[r2SCAN+rVV10] 6-fold site of α-AlF3(01-12), reaction Al* + 3 F* + 2 NH3(g) → Al vacancy + AlF3(NH3)2(g) at a top Al atom (originally bonded to 6 F), 1.92 nm² cell (remark: not checked against measurements): overall reaction energy per atom removed = 2.92 eV
[HSE06-D3(BJ)//r2SCAN+rVV10] SnF4(s) (I4/mmm), etch reaction SnF4(s) + 3 Hacnac(g) → SnF(acnac)3(g) + 3 HF(g) (acnac = 4-iminopent-2-en-2-olate) (remark: only r2SCAN+rVV10 has a lab check's verdict): overall reaction energy per atom removed = 1.53 eV